First-principles data

With r²SCAN+rVV10, we obtain for MgAlSb (P3m1) a V/N of 24.5 A^3/atom.
With r²SCAN+U, we obtain for Ni₄Fe₂O₁₁ (R3m) a V/N of 10.8 A^3/atom.
Calculations on InTa₃N₆ (C2/m) (no spin) with DFT-r2SCAN yield a V/N of 13.3 A^3/atom.
Calculations on SrW2O7 (P-1) with DFT-r2SCAN yield a V/N of 15.3 A^3/atom.